Calculated properties

With r²SCAN, we obtain for the (100) facet of SnAg3La4 in I4/mmm (slab thickness = 8.1 Å) a work function of 3.10 eV. With PBEsol, we obtain for an atomically thin sheet of Sn2TaS6 in C2/m (1-layer slab) a work function of 5.54 eV. With r²SCAN, we obtain for a slab cut parallel to the (100) plane of Ni2PdCoFe2 (≈11-Å-thick layer with the outermost Ni substituted by Au, indices in the ordered crystal's lattice basis) a work function of 4.50 eV. With SCAN+rVV10, we obtain for the (110) surface of HfZn8 in I4/mmm (11.7 Å film) a work function of 4.46 eV. With HSE12s, we obtain for a slab cut parallel to the (111) plane of GaRh3 (thickness ~13 Å, Pt replacing the outermost Ga atoms) a work function of 5.17 eV. With MGGAC, we obtain for a (101) film of NbIr (about 9 Å thick) a work function of 4.71 eV. Calculations on the (100) surface of Cr2B in I4/mcm (5.1 Å film) with r²SCAN (remark: doubtful) yield a work function of 3.73 eV. Experiment gives Cr2B (phase not stated) a work function of 2.58 eV (298 K). With r²SCAN, we obtain for the (11-20) facet of ZnRhTi in P-3m1 (slab thickness = 4.3 Å) a work function of 4.06 eV. With LDA, we obtain for the (001) surface of Y3Fe4Ga4 in I-43m (10.9 Å film) a work function of 4.48 eV. With r²SCAN, we obtain for Ni substituting for Ir in a sheet of IrSF (substitution level 1/12) (remark: doubtful) a work function of 5.34 eV. With r²SCAN+rVV10, we obtain for an atomically thin sheet of GeSeTe in P3m1 (number of layers: 4) (remark: doubtful) a work function of 5.34 eV. Calculations on the (100) facet of Au2Sc2Mg in P4/mbm (slab thickness = 15.3 Å) with HSE06 yield a work function of 3.42 eV. Calculations on the (110) facet of IrRuMgGe in F-43m (slab thickness = 6.4 Å) with WC yield a work function of 4.46 eV. Calculations on the (110) facet of Ga3AuRh in C2/m (slab thickness = 8.7 Å) with HSE06 yield a work function of 4.56 eV. Calculations on the (110) facet of AgTaHf in P4/nmm (slab thickness = 14.4 Å) with HSE06 yield a work function of 4.46 eV. Calculations on the (11-20) surface of ScAgGe in P-6m2 (6.5 Å film) with PBEsol yield a work function of 4.26 eV.